Computed values

compound; symmetry; case; method; remark; result
4H-carborundum; -; O substituting for C, 4H, C(h) site, q = 0, O off-center, defect density 1e20 cm⁻³; PBEsol (partly with r2SCAN force constants) + T-matrix and Boltzmann transport; "the same calculation in r2SCAN missed its lab check; from a small supercell, whose images affect the defect strongly"; "phonon thermal conductivity normal to the c-axis at room temperature 161 W/m·K; κL ∥ c at room temperature 152 W/m·K"
zinc-blende aluminium phosphide; -; interstitial H atom, charge state +1, free-carrier scattering neglected; r2SCAN + T-matrix and Boltzmann transport; "this method missed its lab check on dopants that give free carriers; the defect's scattering is probably a little low; rough, as an atom is too loosely held to be harmonic"; "lattice thermal conductivity at room temperature for a defect concentration of 1 × 10¹⁷ cm⁻³ 105 W/m·K; lattice component of the thermal conductivity at room temperature with 1 × 10¹⁸ defects per cm³ 98.6 W/m·K; κL at room temperature with 1 × 10¹⁹ defects/cm³ 79.0 W/m·K; phonon thermal conductivity at room temperature and a defect density of 1 × 10²⁰ cm⁻³ 39.4 W/m·K; lattice thermal conductivity κL (300 K, 1e21 defects/cm³) 9.75 W/m·K"
indium(III) phosphide; -; Au substituting for In, neutral defect with 2 unpaired electrons, concentration 1 × 10²⁰ cm⁻³; r2SCAN + T-matrix and Boltzmann transport; "this method missed its lab check; leaves out scattering by the defect's spin or reorientation; sensitive to a small gap between the defect's levels"; "lattice thermal conductivity κL at room temperature for a boundary mean free path of 20 nm 3.22 W/m·K; lattice thermal conductivity κL at room temperature for a boundary mean free path of 100 nm 5.81 W/m·K; lattice thermal conductivity κL at room temperature for a boundary mean free path of 1000 nm 8.39 W/m·K"
diamond-cubic Ge; Fd-3m; Si on Ge's site, neutral, 1e20 defects/cm³; HSE06 (partly with r2SCAN force constants) + T-matrix and Boltzmann transport; the same calculation in r2SCAN missed its lab check; "lattice thermal conductivity at room temperature with defect scattering from the mass difference only 60.1 W/m·K; LTC at room temperature with the defect modelled solely by changes in interatomic force constants 65.7 W/m·K"
wurtzite AlN; P63mc; Cr on Al's site, charge +1, 2 unpaired electrons, no free-carrier scattering, 1e20 defects/cm³; PBEsol (partly with r2SCAN force constants) + T-matrix and Boltzmann transport; "the same calculation in r2SCAN missed its lab check on dopants that give free carriers; the defect's scattering is probably a little low; leaves out scattering by the defect's spin or reorientation"; "phonon thermal conductivity normal to the c-axis at room temperature 193 W/m·K; κL ∥ c at room temperature 180 W/m·K"
zinc-blende GaAs; F-43m; Y on Ga's site, neutral, 1e20 defects/cm³; PBEsol (partly with r2SCAN force constants) + T-matrix and Boltzmann transport; "the same calculation in r2SCAN missed its lab check; from a small supercell, whose images affect the defect strongly"; "lattice thermal conductivity κL at room temperature for a boundary mean free path of 20 nm 4.77 W/m·K; lattice thermal conductivity κL at room temperature for a boundary mean free path of 100 nm 8.43 W/m·K; lattice thermal conductivity κL at room temperature for a boundary mean free path of 1000 nm 12.7 W/m·K"
MgO; Fm-3m; N on O's site, charge -1, no free-carrier scattering, 1e20 defects/cm³; HSE06 (partly with r2SCAN force constants) + T-matrix and Boltzmann transport; the same calculation in r2SCAN missed its lab check on dopants that give free carriers; lattice thermal conductivity at room temperature with defect scattering from the mass difference only 54.8 W/m·K
alpha-gallia; R-3c, #167; Ti substituting for Ga, direction-averaged, q = +1, n_def = 1e20 cm⁻³, carrier-phonon scattering not included; r2SCAN + T-matrix and Boltzmann transport; this method missed its lab check on dopants that give free carriers; lattice thermal conductivity at room temperature with defect scattering from the mass difference only 16.2 W/m·K
IGZO; R3m, #160; B substituting for In, ordered model, charge state 0, off-center B after relaxation, akin to a vacancy–interstitial complex, defect density 1e20 cm^-3, orientational average; PBEsol (partly with r2SCAN force constants) + T-matrix and Boltzmann transport; "the same calculation in r2SCAN missed its lab check; the real, disordered material conducts heat much less well"; "lattice thermal conductivity at room temperature with defect scattering from the mass difference only 21.5 W/m·K; LTC at room temperature with the defect modelled solely by changes in interatomic force constants 15.7 W/m·K"
alpha-aluminium oxide; R-3c, #167; Pd substituting for Al, direction-averaged, q = +1, n_def = 1e20 cm⁻³, carrier-phonon scattering not included; PBEsol (partly with r2SCAN force constants) + T-matrix and Boltzmann transport; "the same calculation in r2SCAN missed its lab check on dopants that give free carriers; the defect's scattering is probably a little low"; LTC at room temperature with the defect modelled solely by changes in interatomic force constants 34.2 W/m·K
wurtzite beryllia; -; interstitial H atom, defects of charge +1, no scattering by free electrons or holes, mean over crystal directions; PBEsol (partly with r2SCAN force constants) + T-matrix and Boltzmann transport; "the same calculation in r2SCAN missed its lab check on dopants that give free carriers; the defect's scattering is probably a little low; rough, as an atom is too loosely held to be harmonic"; "lattice thermal conductivity at room temperature for a defect concentration of 1 × 10¹⁷ cm⁻³ 370 W/m·K; lattice component of the thermal conductivity at room temperature with 1 × 10¹⁸ defects per cm³ 361 W/m·K; κL at room temperature with 1 × 10¹⁹ defects/cm³ 315 W/m·K; phonon thermal conductivity at room temperature and a defect density of 1 × 10²⁰ cm⁻³ 174 W/m·K; lattice thermal conductivity κL (300 K, 1e21 defects/cm³) 55.3 W/m·K"
β-trisilicon tetranitride; -; interstitial H atom, defects of charge +1, no scattering by free electrons or holes, mean over crystal directions; HSE06 (partly with r2SCAN force constants) + T-matrix and Boltzmann transport; "the same calculation in r2SCAN missed its lab check on dopants that give free carriers; the defect's scattering is probably a little low; this method makes the pure crystal's conductivity far too high"; "lattice thermal conductivity at room temperature for a defect concentration of 1 × 10¹⁷ cm⁻³ 204 W/m·K; lattice component of the thermal conductivity at room temperature with 1 × 10¹⁸ defects per cm³ 204 W/m·K; κL at room temperature with 1 × 10¹⁹ defects/cm³ 201 W/m·K; phonon thermal conductivity at room temperature and a defect density of 1 × 10²⁰ cm⁻³ 176 W/m·K; lattice thermal conductivity κL (300 K, 1e21 defects/cm³) 108 W/m·K"
elemental silicon; -; substitutional C impurity, charge state q = 0; r2SCAN + T-matrix and Boltzmann transport; this method missed its lab check; "lattice thermal conductivity at room temperature for a defect concentration of 1 × 10¹⁷ cm⁻³ 165 W/m·K; lattice component of the thermal conductivity at room temperature with 1 × 10¹⁸ defects per cm³ 164 W/m·K; κL at room temperature with 1 × 10¹⁹ defects/cm³ 156 W/m·K; phonon thermal conductivity at room temperature and a defect density of 1 × 10²⁰ cm⁻³ 120 W/m·K; lattice thermal conductivity κL (300 K, 1e21 defects/cm³) 67.4 W/m·K"
C; Fd-3m; Pt on C's site, charge +1, 1 unpaired electron, no free-carrier scattering, 1e20 defects/cm³; HSE06 (partly with r2SCAN force constants) + T-matrix and Boltzmann transport; "the same calculation in r2SCAN missed its lab check on dopants that give free carriers; leaves out scattering by the defect's spin or reorientation; rough, as its electronic state depends on the k-points; the force constants are rough"; "lattice thermal conductivity κL at room temperature for a boundary mean free path of 20 nm 61.3 W/m·K; lattice thermal conductivity κL at room temperature for a boundary mean free path of 100 nm 155 W/m·K; lattice thermal conductivity κL at room temperature for a boundary mean free path of 1000 nm 261 W/m·K"
gallium(III) nitride; -; Sn substituting for Ga, direction-averaged, q = +1, n_def = 1e20 cm⁻³, carrier-phonon scattering not included; r2SCAN + T-matrix and Boltzmann transport; "this method missed its lab check on dopants that give free carriers; the defect's scattering is probably a little low"; "lattice thermal conductivity κL at room temperature for a boundary mean free path of 20 nm 18.3 W/m·K; lattice thermal conductivity κL at room temperature for a boundary mean free path of 100 nm 45.0 W/m·K; lattice thermal conductivity κL at room temperature for a boundary mean free path of 1000 nm 93.7 W/m·K"
zinc-blende BP; F-43m; La on B's site, neutral, La relaxed off the site, 1e20 defects/cm³; PBEsol (partly with r2SCAN force constants) + T-matrix and Boltzmann transport; "the same calculation in r2SCAN missed its lab check; from a small supercell, whose images affect the defect strongly; the force constants are rough"; "lattice thermal conductivity κL at room temperature for a boundary mean free path of 20 nm 23.5 W/m·K; lattice thermal conductivity κL at room temperature for a boundary mean free path of 100 nm 46.2 W/m·K; lattice thermal conductivity κL at room temperature for a boundary mean free path of 1000 nm 65.4 W/m·K"